First-principles data

CdGeN2 in Pna21
functional: r²SCAN
remark: no self-trapped carrier was found
hole self-trapping energy: 0.00 eV

Mg2Cd3TeS4 in I-4m2
functional: r2SCAN+rVV10
remark: no self-trapped carrier was found
hole self-trapping energy: 0.00 eV

Mg2GaPN4 in Pc, #7
functional: r²SCAN
hole self-trapping energy: 0.16 eV
depth of the self-trapped hole's level: 0.70 eV

Cu2Ga2Se3S in C2, #5
functional: r²SCAN
remark: no self-trapped carrier was found
hole self-trapping energy: 0.00 eV